Computed values

rhombohedral Pb7S6Te (R-3m) / GGA-PBEsol (remark: doubtful: the gap is so narrow that the bands may be inverted) / direction-averaged hole mass mh (harmonic mean): 0.105 m₀
tetragonal Al5PSb4 (I-4) / GGA-PBEsol / direction-averaged hole mass mh (harmonic mean): 0.231 m₀ / modulus of rigidity (Hill average): 31.37 GPa / polycrystalline Young's modulus (Hill): 79.97 GPa / C11: 94.73 GPa / C12: 38.04 GPa
LaCuOS (P4/nmm), on the lattice of LaCuOSe / SCAN+rVV10 / direction-averaged hole mass mh (harmonic mean): 0.973 m₀
tetragonal Nb2Co2GaBi (I-42d) / r2SCAN+rVV10 (remark: doubtful) / direction-averaged hole mass mh (harmonic mean): 0.792 m₀